First-principles data

When LaZrTaO6 (P-31c) is calculated with DFT (PBEsol), the low-frequency dielectric constant is 26.8.
We ran DFT (r2SCAN) on tetragonal scandium potassium fluoride (ScKF4) (P4/mmm) and found that its low-frequency dielectric constant is 13.2.
When tetragonal indium gallium aluminum phosphide (In3Ga2Al2P7) (I-4m2) is calculated with DFT (PBEsol) (remark: doubtful), the low-frequency dielectric constant is 12.7.
When orthorhombic cesium copper selenide (CsCuSe) (Cmcm) (+2.4% uniaxial strain along [100], other dimensions held) is calculated with DFT (r2SCAN), the low-frequency dielectric constant is 7.3.